Simulation summary

Crystal, Symmetry, expt., Functional, Result
FeZrGe2, Pbam, -, DFT (r2SCAN), density ρ 7.64 g/cm3; E_hull (compound itself excluded from the hull) 9 meV/atom; cohesive energy 5.01 eV per atom; DOS at E_F 0.46 per eV per atom
Mo13As2, I4/mmm, -, DFT (r2SCAN), density ρ 9.83 g/cm3; E_hull (compound itself excluded from the hull) 81 meV/atom; cohesive energy 5.28 eV per atom; DOS at E_F 0.55 per eV per atom
TiMoN2, Imm2, -, DFT (r2SCAN), density ρ 7.30 g/cm3; E_hull (compound itself excluded from the hull) -8 meV/atom; cohesive energy 6.22 eV per atom; DOS at E_F 0.07 per eV per atom
NiCoLi, P-3m1, -, DFT (r2SCAN), density ρ 5.96 g/cm3; E_hull (compound itself excluded from the hull) 101 meV/atom; cohesive energy 3.57 eV per atom; DOS at E_F 0.80 per eV per atom
Ba3Si4Se, R3c, -, DFT (r2SCAN), density ρ 3.92 g/cm3; E_hull (compound itself excluded from the hull) 63 meV/atom; cohesive energy 4.30 eV per atom
Al4CuBaSi2, R-3m, -, DFT (r2SCAN), density ρ 3.63 g/cm3; E_hull (compound itself excluded from the hull) 26 meV/atom; cohesive energy 3.99 eV per atom; DOS at E_F 0.22 per eV per atom
V2Ta2La3SrO12, P1, -, DFT (r2SCAN), density ρ 7.50 g/cm3; E_hull (compound itself excluded from the hull) 34 meV/atom; cohesive energy 6.89 eV per atom
Zn2FeRuP4O14, P-1, -, r²SCAN+D4, density ρ 4.36 g/cm3; E_hull (compound itself excluded from the hull) 72 meV/atom
W2Cs3Si2N8, I-42d, -, DFT (r2SCAN), density ρ 5.54 g/cm3; E_hull (compound itself excluded from the hull) 73 meV/atom; cohesive energy 5.17 eV per atom; DOS at E_F 0.37 per eV per atom
InCu3Cs2Te4, C2/c, -, r²SCAN+rVV10, density ρ 6.02 g/cm3; cohesive energy 3.25 eV per atom
SnPbV2Ti7C8, P3m1, -, DFT (r2SCAN), density ρ 6.32 g/cm3; E_hull (compound itself excluded from the hull) 80 meV/atom; cohesive energy 6.49 eV per atom; DOS at E_F 0.28 per eV per atom
Mg3K4Rb2Si3Te6Se6, C2, -, r²SCAN+rVV10, density ρ 3.51 g/cm3; E_hull (compound itself excluded from the hull) 56 meV/atom; cohesive energy 3.35 eV per atom
Nd2O3, R-3c, Nd2O3 (P-3m1): density = 7.24 g/cm³, DFT (r2SCAN), density ρ 6.69 g/cm3; E_hull (compound itself excluded from the hull) 48 meV/atom
Ti7O9, C2/m, -, r²SCAN+U, density ρ 4.64 g/cm3; E_hull (compound itself excluded from the hull) 28 meV/atom
Ir12Ta3Ge2, C222, -, DFT (r2SCAN), density ρ 19.30 g/cm3; E_hull (compound itself excluded from the hull) 62 meV/atom; cohesive energy 7.44 eV per atom; DOS at E_F 0.42 per eV per atom
BiAgP2S6, P2_1, -, r²SCAN+rVV10, density ρ 4.37 g/cm3; E_hull (compound itself excluded from the hull) 14 meV/atom; cohesive energy 3.47 eV per atom